Mg substituting for Al at the (101)[010] symmetric tilt grain boundary in θ-CuAl2, 1.08 solute atoms per nm² by r²SCAN (remark: a lower structure of the clean boundary exists) → smallest distance between an magnesium atom and any copper atom 2.66 angstrom, smallest distance between an magnesium atom and any aluminum atom 2.98 angstrom, expansion normal to the boundary relative to the clean boundary 0.02 angstrom
Mg solutes at the symmetric Σ11 (113)[11̄0] tilt boundary in fcc Cu, Cu-site substitution, solute areal density 4.72 nm⁻² by r²SCAN → smallest distance between an magnesium atom and any copper atom 2.53 angstrom, Bader charge qB of the Mg impurity 1.58 e, expansion normal to the boundary relative to the clean boundary 0.20 angstrom